DFT-r2SCAN predicts that intermetallic Ta3Mo5 [Immm, orthorhombic] has a plasma frequency of 6.68 eV, an rms Fermi velocity ⟨v_F²⟩^(1/2) of 7.99 ×10⁵ m/s, a product of electrical resistivity ρ and carrier mean free path λ of 9.22 ×10⁻¹⁶ Ω m², a plasma frequency along the direction where it is lowest of 5.48 eV, a largest intraband plasma frequency of 7.22 eV and a ρ × λ (best axis) of 7.91 ×10⁻¹⁶ Ω m². DFT-r2SCAN predicts that tin niobium selenide (SnNbSe2) [P63/mmc, hexagonal] has a plasma frequency of 3.90 eV, an rms Fermi velocity ⟨v_F²⟩^(1/2) of 6.76 ×10⁵ m/s, a product of electrical resistivity ρ and carrier mean free path λ of 26.2 ×10⁻¹⁶ Ω m², a largest intraband plasma frequency of 4.53 eV and a ρ × λ (best axis) of 20.0 ×10⁻¹⁶ Ω m². DFT-r2SCAN predicts that ScPt2In [P4/mmm] has a plasma frequency of 5.09 eV, an rms Fermi velocity ⟨v_F²⟩^(1/2) of 6.61 ×10⁵ m/s, a product of electrical resistivity ρ and carrier mean free path λ of 13.1 ×10⁻¹⁶ Ω m², a plasma frequency along the direction where it is lowest of 1.80 eV, a largest intraband plasma frequency of 6.10 eV and a ρ × λ (best axis) of 9.22 ×10⁻¹⁶ Ω m². DFT-r2SCAN predicts that lanthanum nickel silicide (La2Ni5Si3) [Ibam, orthorhombic] has a plasma frequency of 2.59 eV, an rms Fermi velocity ⟨v_F²⟩^(1/2) of 2.37 ×10⁵ m/s, a product of electrical resistivity ρ and carrier mean free path λ of 19.1 ×10⁻¹⁶ Ω m², a plasma frequency along the direction where it is lowest of 2.05 eV, a largest intraband plasma frequency of 3.16 eV and a ρ × λ (best axis) of 13.3 ×10⁻¹⁶ Ω m². DFT-r2SCAN predicts that iron cobalt aluminum carbide (FeCo2AlC) [P4/mmm, tetragonal] has a plasma frequency of 2.63 eV, an rms Fermi velocity ⟨v_F²⟩^(1/2) of 2.94 ×10⁵ m/s, a product of electrical resistivity ρ and carrier mean free path λ of 21.0 ×10⁻¹⁶ Ω m², a plasma frequency along the direction where it is lowest of 2.08 eV, a largest intraband plasma frequency of 3.49 eV and a ρ × λ (best axis) of 12.0 ×10⁻¹⁶ Ω m². DFT-r2SCAN gives MnPd3Al [Cmcm] a plasma frequency of 3.97 eV, an rms Fermi velocity ⟨v_F²⟩^(1/2) of 4.72 ×10⁵ m/s, a product of electrical resistivity ρ and carrier mean free path λ of 15.8 ×10⁻¹⁶ Ω m², a plasma frequency along the direction where it is lowest of 3.29 eV, a largest intraband plasma frequency of 4.70 eV and a ρ × λ (best axis) of 11.6 ×10⁻¹⁶ Ω m². DFT-r2SCAN predicts that VMnRuPt [Pmmm] has a plasma frequency of 4.74 eV, an rms Fermi velocity ⟨v_F²⟩^(1/2) of 3.39 ×10⁵ m/s, a product of electrical resistivity ρ and carrier mean free path λ of 8.25 ×10⁻¹⁶ Ω m², a plasma frequency along the direction where it is lowest of 4.50 eV, a largest intraband plasma frequency of 4.90 eV and a ρ × λ (best axis) of 8.02 ×10⁻¹⁶ Ω m². DFT-r2SCAN predicts that nickel aluminum phosphide (NiAlP) [F-43m, cubic] has a plasma frequency of 2.71 eV, an rms Fermi velocity ⟨v_F²⟩^(1/2) of 4.81 ×10⁵ m/s and a product of electrical resistivity ρ and carrier mean free path λ of 37.0 ×10⁻¹⁶ Ω m². DFT-r2SCAN predicts that intermetallic ZrCoAl [Pnma, orthorhombic] has a plasma frequency of 3.14 eV, an rms Fermi velocity ⟨v_F²⟩^(1/2) of 3.01 ×10⁵ m/s, a product of electrical resistivity ρ and carrier mean free path λ of 16.2 ×10⁻¹⁶ Ω m², a plasma frequency along the direction where it is lowest of 2.51 eV, a largest intraband plasma frequency of 3.56 eV and a ρ × λ (best axis) of 13.0 ×10⁻¹⁶ Ω m². DFT-r2SCAN gives intermetallic ScMo2 [Fd-3m, cubic] a plasma frequency of 5.62 eV, an rms Fermi velocity ⟨v_F²⟩^(1/2) of 4.69 ×10⁵ m/s and a product of electrical resistivity ρ and carrier mean free path λ of 7.87 ×10⁻¹⁶ Ω m². DFT-r2SCAN gives CaAlTeO6 [P-31c, trigonal] a plasma frequency of 1.00 eV, an rms Fermi velocity ⟨v_F²⟩^(1/2) of 0.94 ×10⁵ m/s, a product of electrical resistivity ρ and carrier mean free path λ of 49.8 ×10⁻¹⁶ Ω m², a plasma frequency along the direction where it is lowest of 0.80 eV, a largest intraband plasma frequency of 1.30 eV and a ρ × λ (best axis) of 30.0 ×10⁻¹⁶ Ω m². DFT-r2SCAN gives calcium lanthanum cobalt silicide (CaLaCo4Si2) [P-6m2, hexagonal] a plasma frequency of 3.30 eV, an rms Fermi velocity ⟨v_F²⟩^(1/2) of 3.53 ×10⁵ m/s, a product of electrical resistivity ρ and carrier mean free path λ of 20.3 ×10⁻¹⁶ Ω m², a plasma frequency along the direction where it is lowest of 1.40 eV, a largest intraband plasma frequency of 3.92 eV and a ρ × λ (best axis) of 15.8 ×10⁻¹⁶ Ω m². DFT-r2SCAN predicts that Mg3Pd3AgZn2 [P-62m] has a plasma frequency of 5.88 eV, an rms Fermi velocity ⟨v_F²⟩^(1/2) of 8.22 ×10⁵ m/s, a product of electrical resistivity ρ and carrier mean free path λ of 12.9 ×10⁻¹⁶ Ω m², a plasma frequency along the direction where it is lowest of 5.51 eV, a largest intraband plasma frequency of 6.06 eV and a ρ × λ (best axis) of 12.1 ×10⁻¹⁶ Ω m². r²SCAN+rVV10 predicts that barium gold antimonide (BaAuSb) [P-6m2, hexagonal] has a plasma frequency of 1.42 eV, an rms Fermi velocity ⟨v_F²⟩^(1/2) of 4.30 ×10⁵ m/s, a product of electrical resistivity ρ and carrier mean free path λ of 157 ×10⁻¹⁶ Ω m², a plasma frequency along the direction where it is lowest of 0.69 eV, a largest intraband plasma frequency of 1.67 eV and a ρ × λ (best axis) of 132 ×10⁻¹⁶ Ω m². DFT-r2SCAN predicts that MnTi3S6 [P-31c] has a plasma frequency of 2.22 eV, an rms Fermi velocity ⟨v_F²⟩^(1/2) of 2.75 ×10⁵ m/s, a product of electrical resistivity ρ and carrier mean free path λ of 28.9 ×10⁻¹⁶ Ω m², a plasma frequency along the direction where it is lowest of 1.16 eV, a largest intraband plasma frequency of 2.60 eV and a ρ × λ (best axis) of 21.6 ×10⁻¹⁶ Ω m². DFT-r2SCAN gives ErNiAl [P-62m] a plasma frequency of 4.17 eV, an rms Fermi velocity ⟨v_F²⟩^(1/2) of 3.97 ×10⁵ m/s, a product of electrical resistivity ρ and carrier mean free path λ of 12.2 ×10⁻¹⁶ Ω m², a plasma frequency along the direction where it is lowest of 3.43 eV, a largest intraband plasma frequency of 5.35 eV and a ρ × λ (best axis) of 7.78 ×10⁻¹⁶ Ω m².